Computed values

compound & case & functional & remark & result \\
\hline
amorphous InGaZnO_x (In/Ga/Zn molar ratio 1/3/6) & O atom (neighbours Ga at 1.87 Å (which has 4 O), Zn at 1.94 Å (4 O), In at 2.12 Å (5 O)), defect-free, melt-quenched sample 1, broadened by 1 eV, energy scale aligned to the experimental peak of ZnO & LAK with a full core hole on r²SCAN geometries & not checked against measurements; a learned potential made the glass & maximum cross-section σ$_{max}$ of the 1st of 3 O K-edge absorption peaks 0.92 Mb; σ$_{abs}$ at O K-edge peak 2 of 3 0.61 Mb; O K-edge XANES peak cross-section (peak 3 of 3) 0.53 Mb \\
amorphous InGaZnO_x (In/Ga/Zn molar ratio 1/1/2) & O atom (neighbours Zn at 1.92 Å (which has 4 O), Zn at 1.97 Å (6 O), In at 2.12 Å (5 O), Ga at 2.17 Å (6 O); 2.95 Å from the defect) at an O vacancy (charge 0; the missing O was bonded to 1 In, 1 Ga and 2 Zn; nearest metals Zn at 1.8 Å, Ga at 2.1 Å, In at 2.5 Å, Zn at 2.6 Å and Zn at 2.9 Å), 1 eV smearing, energy calibration from the experimental ZnO peak position & r²SCAN with half a core hole & not checked against measurements; a learned potential made the glass & maximum cross-section σ$_{max}$ of the 1st of 3 O K-edge absorption peaks 1.18 Mb; σ$_{abs}$ at O K-edge peak 2 of 3 0.93 Mb; O K-edge XANES peak cross-section (peak 3 of 3) 0.51 Mb \\
InGaZnO$_4$ in the amorphous phase & O atom (neighbours Ga at 1.83 Å (which has 4 O), Ga at 1.92 Å (4 O), Zn at 2.12 Å (5 O)), defect-free, melt-quenched sample 2, broadened by 1 eV, energy scale aligned to the experimental peak of ZnO & r²SCAN with a full core hole & not checked against measurements; a learned potential made the glass & maximum cross-section σ$_{max}$ of the 1st of 3 O K-edge absorption peaks 1.13 Mb; σ$_{abs}$ at O K-edge peak 2 of 3 0.80 Mb; O K-edge XANES peak cross-section (peak 3 of 3) 0.36 Mb \\
amorphous ternary oxide containing indium and zinc in a mole ratio of 1 to 3 & O atom (neighbours Zn at 1.93 Å (which has 4 O), Zn at 1.96 Å (4 O), Zn at 2.00 Å (4 O), In at 2.26 Å (6 O)), defect-free, melt-quenched sample 3, broadened by 1 eV, energy scale aligned to the experimental peak of ZnO & r²SCAN with a full core hole & not checked against measurements; a learned potential made the glass & maximum cross-section σ$_{max}$ of the 1st of 3 O K-edge absorption peaks 1.20 Mb; σ$_{abs}$ at O K-edge peak 2 of 3 0.82 Mb; O K-edge XANES peak cross-section (peak 3 of 3) 0.65 Mb \\
amorphous InGaZnO_x (In/Ga/Zn molar ratio 4/2/3) & O atom (neighbours Ga at 2.03 Å (which has 5 O), In at 2.07 Å (5 O), In at 2.16 Å (5 O)), defect-free, melt-quenched sample 2, broadened by 1 eV, energy scale aligned to the experimental peak of ZnO & r²SCAN with half a core hole & not checked against measurements; a learned potential made the glass & maximum cross-section σ$_{max}$ of the 1st of 4 O K-edge absorption peaks 0.76 Mb; σ$_{abs}$ at O K-edge peak 2 of 4 0.85 Mb; O K-edge XANES peak cross-section (peak 3 of 4) 0.75 Mb; photoabsorption cross-section σ at O K-edge peak 4 of 4 0.86 Mb \\
amorphous InGaZnO_x (In/Ga/Zn molar ratio 4/1/1) & O atom (neighbours Zn at 2.01 Å (which has 4 O), In at 2.16 Å (6 O), In at 2.17 Å (7 O), In at 2.44 Å (6 O)), defect-free, melt-quenched sample 4, broadened by 1 eV, energy scale aligned to the experimental peak of ZnO & r²SCAN with a full core hole & not checked against measurements; a learned potential made the glass & maximum cross-section σ$_{max}$ of the 1st of 3 O K-edge absorption peaks 1.15 Mb; σ$_{abs}$ at O K-edge peak 2 of 3 0.77 Mb; O K-edge XANES peak cross-section (peak 3 of 3) 0.47 Mb \\
amorphous In-Ga-Zn oxide (In:Ga:Zn = 1:3:2) & O atom (neighbours Ga at 1.86 Å (which has 4 O), Ga at 1.88 Å (4 O), Ga at 1.89 Å (4 O)), defect-free, quenched sample 4, 1 eV broadening, energy scale calibrated to ZnO's measured peak & r²SCAN with a full core hole & not checked against measurements; a learned potential made the glass & maximum cross-section σ$_{max}$ of the 1st of 2 O K-edge absorption peaks 1.11 Mb; σ$_{abs}$ at O K-edge peak 2 of 2 1.36 Mb \\
amorphous InGaZnO_x (In/Ga/Zn molar ratio 10/1/1) & O atom (neighbours In at 2.11 Å (which has 5 O), In at 2.15 Å (5 O), In at 2.18 Å (6 O), In at 2.35 Å (6 O)), defect-free, melt-quenched sample 4, broadened by 1 eV, energy scale aligned to the experimental peak of ZnO & r²SCAN with a full core hole & not checked against measurements; a learned potential made the glass & maximum cross-section σ$_{max}$ of the 1st of 3 O K-edge absorption peaks 0.89 Mb; σ$_{abs}$ at O K-edge peak 2 of 3 0.64 Mb; O K-edge XANES peak cross-section (peak 3 of 3) 0.81 Mb \\
amorphous InGaZnO_x (In/Ga/Zn molar ratio 5/1/6) & O atom (neighbours Zn at 1.96 Å (which has 4 O), Ga at 1.99 Å (3 O), Zn at 2.00 Å (4 O), Zn at 2.09 Å (4 O); 3.05 Å from the defect) at an O vacancy (charge 0; the missing O was bonded to 1 In, 1 Ga and 1 Zn; nearest metals Ga at 1.5 Å, Zn at 1.7 Å, In at 2.4 Å, Zn at 3.2 Å and In at 3.7 Å), 1 eV smearing, energy calibration from the experimental ZnO peak position & LAK with a full core hole on r²SCAN geometries & not checked against measurements; a learned potential made the glass & absorption cross-section at the only O K-edge peak 1.19 Mb \\
In$_2$O$_3$ in the amorphous phase & O atom (neighbours In at 2.14 Å (which has 5 O), In at 2.14 Å (5 O), In at 2.15 Å (5 O), In at 2.23 Å (5 O)), defect-free, melt-quenched sample 4, broadened by 1 eV, energy scale aligned to the experimental peak of ZnO & r²SCAN with half a core hole & not checked against measurements; a learned potential made the glass & maximum cross-section σ$_{max}$ of the 1st of 2 O K-edge absorption peaks 1.10 Mb; σ$_{abs}$ at O K-edge peak 2 of 2 1.13 Mb \\
amorphous InGaZnO_x (In/Ga/Zn molar ratio 2/1/1) & O atom (of a hydroxyl; neighbours In at 2.20 Å (which has 5 O), In at 2.27 Å (6 O), In at 2.42 Å (6 O); H at 0.970 Å; 0.97 Å from the defect) at interstitial H (charge +1; as a hydroxyl; nearest metals In at 2.6 Å, In at 2.7 Å, In at 2.7 Å, Zn at 2.8 Å and Ga at 3.2 Å), 1 eV smearing, energy calibration from the experimental ZnO peak position & LAK with a full core hole on r²SCAN geometries & not checked against measurements; a learned potential made the glass & maximum cross-section σ$_{max}$ of the 1st of 2 O K-edge absorption peaks 1.40 Mb; σ$_{abs}$ at O K-edge peak 2 of 2 0.82 Mb \\
amorphous In-Ga-Zn oxide (In:Ga:Zn = 5:1:3) & O atom (neighbours Zn at 2.01 Å (which has 4 O), In at 2.13 Å (5 O), In at 2.15 Å (5 O), Zn at 2.16 Å (4 O); 2.31 Å from the defect) at an O vacancy (charge +2; the missing O was bonded to 2 In, 1 Ga and 1 Zn; nearest metals In at 2.3 Å, In at 2.3 Å, Zn at 2.5 Å, Ga at 2.9 Å and In at 3.3 Å), 1 eV broadening, energy scale calibrated to ZnO's measured peak & LAK with a full core hole on r²SCAN geometries & not checked against measurements; a learned potential made the glass; the structure isn't a minimum in HSE06; includes a lasting rearrangement of the glass & maximum cross-section σ$_{max}$ of the 1st of 2 O K-edge absorption peaks 0.85 Mb; σ$_{abs}$ at O K-edge peak 2 of 2 0.65 Mb \\
amorphous InGaZnO_x (In/Ga/Zn molar ratio 1/2/1) & O atom (neighbours Ga at 1.84 Å (which has 4 O), Ga at 1.93 Å (5 O), In at 2.10 Å (5 O), Zn at 2.30 Å (5 O)), defect-free, melt-quenched sample 1, broadened by 1 eV, energy scale aligned to the experimental peak of ZnO & r²SCAN with half a core hole & not checked against measurements; a learned potential made the glass & maximum cross-section σ$_{max}$ of the 1st of 2 O K-edge absorption peaks 1.08 Mb; σ$_{abs}$ at O K-edge peak 2 of 2 1.26 Mb \\
amorphous ternary oxide containing indium and gallium in a mole ratio of 3 to 1 & O atom (neighbours In at 2.11 Å (which has 5 O), In at 2.11 Å (6 O), In at 2.22 Å (6 O)), defect-free, melt-quenched sample 4, broadened by 1 eV, energy scale aligned to the experimental peak of ZnO & r²SCAN with a full core hole & not checked against measurements; a learned potential made the glass & maximum cross-section σ$_{max}$ of the 1st of 2 O K-edge absorption peaks 1.16 Mb; σ$_{abs}$ at O K-edge peak 2 of 2 0.69 Mb \\
amorphous InGaZnO_x (In/Ga/Zn molar ratio 3/1/1) & O atom (neighbours In at 2.07 Å (which has 5 O), In at 2.18 Å (6 O), In at 2.25 Å (6 O)), defect-free, melt-quenched sample 4, broadened by 1 eV, energy scale aligned to the experimental peak of ZnO & r²SCAN with half a core hole & not checked against measurements; a learned potential made the glass & maximum cross-section σ$_{max}$ of the 1st of 2 O K-edge absorption peaks 0.84 Mb; σ$_{abs}$ at O K-edge peak 2 of 2 1.18 Mb \\